Computed values

Within r2SCAN meta-GGA, Y₆O₈(O₂) (space group C2/m, #12) is found to have a heat of formation of -3.6 eV per atom.

CdMnGeO4 (space group Pnma) was studied in r2SCAN+U+rVV10, where its net spin moment equals 0.0 μB per atom.

Within r2SCAN meta-GGA, the Ni₃CuAl₄ (103) surface (space group P4/mmm, #123) (spin-restricted) is found to have an electron work function of 4.6 eV.

Within r2SCAN+rVV10, GaCl₂F (space group P-1, #2) is found to have a crystallographic density Dx of 3.05 g/cm3, an energy relative to the most stable decomposition products of 18 meV/atom and an E_coh per atom of 3.51 eV per atom.

ZrSnW2N6 (space group R3) was studied in r2SCAN+rVV10, where its net spin moment equals 0.0 μB per atom.

InTaN (space group Pmm2, #25) was studied in r2SCAN meta-GGA, where its net spin moment equals 0.0 μB per atom.

Within r2SCAN meta-GGA, MgAlVO4 (space group Cmcm) is found to have a heat of formation of -2.9 eV per atom.

Within r2SCAN+U, NiF3 (space group C2/c) is found to have a heat of formation of -1.8 eV per atom.

Within r2SCAN+U, SrCaCrTiO6 (space group C2/c) is found to have a calculated min. direct gap of 0.63 eV.

Within r2SCAN+U, YMnInO₅ (space group Pnma, #62) is found to have a volume of 12 Å^3/atom.

Ba₃IrO₅ (space group P4bm, #100) was studied in r2SCAN+rVV10 (remark: the magnetic order is undecided), where its maximum magnetic moment on an individual atom equals 1.14 μB, its μ_0M_s equals 0.22 T and its FM stabilisation energy against the most favourable competing order equals 0.0 meV per magnetic atom.

Within r2SCANh, Ca₂Ge₃O₈ (space group R-3m, #166) is found to have a volume of 12 Å^3/atom.